Crystal & Space group & System & Theory & DOS near E$_F$ (about ±0.2 eV) [states/eV per atom] \\
\hline
V4Mo3 & R-3m & - & r²SCAN & 0.868 \\
calcium rhodium nickel silicide (CaRhNiSi$_2$) & I$\bar{4}$m2 & (100) facet, thickness t = 4.0 Å & MS-B86bl & 0.523 \\